Simulation summary

Formula, Case, Method, Remark, Result
sapphire (Al2O3), "interstitial vanadium diffusion, path: the lowest for long-range travel along one line, charge +2", r²SCAN, the supercell may bias an open shell's anisotropy; not checked against measurements, "slope of migration energy vs. tensile biaxial strain in the (001) plane -125 meV/%; lower limit over orientations of the slope of hopping barrier versus tensile strain, uniaxial loading along [100] -56 meV/%; (∂Em/∂ε)_max over orientations, uniaxial stress along [100], tension positive -20 meV/%"
Mg1 O1, "interstitial Fe diffusion, path: the lowest for long-range travel, charge 0", r²SCAN, a rival form or path lies close; the supercell may bias an open shell's anisotropy; not checked against measurements, "rate of change of the diffusion barrier with equibiaxial tensile strain in the (001) plane, lowest value over orientations -36 meV/%; highest slope of migration energy vs. tensile biaxial strain in the (001) plane among hop orientations 41 meV/%; lower limit over orientations of the slope of hopping barrier versus tensile strain, uniaxial loading along [110] -40 meV/%; (∂Em/∂ε)_max over orientations, uniaxial stress along [110], tension positive 26 meV/%"
α-quartz GeO2, "interstitial Fe diffusion, path: the lowest for long-range travel along one line, charge +3", r²SCAN, the supercell may bias an open shell's anisotropy; not checked against measurements, "slope of migration energy vs. tensile biaxial strain in the (001) plane -45 meV/%; lower limit over orientations of the slope of hopping barrier versus tensile strain, uniaxial loading along [100] -38 meV/%; (∂Em/∂ε)_max over orientations, uniaxial stress along [100], tension positive 23 meV/%"